Calculated properties

| formula | space group | system | theory | remark | result |
|---|---|---|---|---|---|
| Nb4AlSnC2(0001) | No. 187 | - | RPBE | - | DFT-RPBE adsorption energy E_ads of O -2.291 eV |
| BaCu3O4(001) | No. 65 | - | RPBE | relaxed again to a volume 9% larger than its try's | DFT-RPBE adsorption energy E_ads of O 1.71 eV; ΔE_OH* (RPBE) -0.06 eV; RPBE adsorption energy of O relative to that of OH 1.77 eV |
| Fe8Pt(110) | No. 139 | - | RPBE | - | DFT-RPBE adsorption energy E_ads of O -0.719 eV |
| tricobalt phosphide(101) | No. 82 | slab: large | RPBE | - | DFT-RPBE adsorption energy E_ads of O -0.09 eV |
| Cu6ZnO8(111) | No. 225 | slab: large | RPBE | - | DFT-RPBE adsorption energy E_ads of O 3.21 eV; ΔE_OH* (RPBE) 1.10 eV; RPBE adsorption energy of O relative to that of OH 2.11 eV |
| FeRh4(121) | No. 87 | - | RPBE | - | DFT-RPBE adsorption energy E_ads of O 0.34 eV; DFT-RPBE adsorption energy E_ads of C 1.53 eV; carbon adsorption energy minus oxygen adsorption energy calculated with the RPBE functional 1.196 eV |
| Pd8Sn2As | P4/mmm | (113) surface | RPBE | - | DFT-RPBE adsorption energy E_ads of O 1.43 eV; DFT-RPBE adsorption energy E_ads of C 3.20 eV; carbon adsorption energy minus oxygen adsorption energy calculated with the RPBE functional 1.763 eV |
| Ba4O3 | R-3m | (0001) surface | RPBE | - | DFT-RPBE adsorption energy E_ads of O -2.42 eV; DFT-RPBE adsorption energy E_ads of Cl -2.97 eV; oxygen adsorption energy minus chlorine adsorption energy calculated with the RPBE functional 0.55 eV |